First-principles data

1. clean (110) surface of tungsten, reaction MoO2Cl2 → MoO2Cl2* (between the inhibitors) at a full inhibitor layer of ethanol (bound by EtOH → C2H5O* + ½ H2; 6.7 per nm²), less one molecule per cell,, supercell area of 1.48 nm²: optB88-vdW//r2SCAN+rVV10 (remark: not checked against measurements; the adsorbed precursor is ionized, so this holds only at about one per cell; the inhibitors move aside, over an unknown barrier; the reference layer relaxed to a lower form; the top may be a constrained point on the way into the layer) activation barrier from the adsorbed state 0.43 eV
2. clean TiN(100) surface, reaction MoO2(acac)2 → C10H13MoO6* + H* (by C-H scission, with the H going to the surface's N; MoO2(acac)2 = bis(acetylacetonato)dioxomolybdenum), supercell area of 1.78 nm²: RPBE//r2SCAN+rVV10 (remark: r2SCAN+rVV10 missed its lab check on barriers; crowded by its periodic images; the adsorbed molecule has a nearly broken bond) activation barrier from the adsorbed state 1.48 eV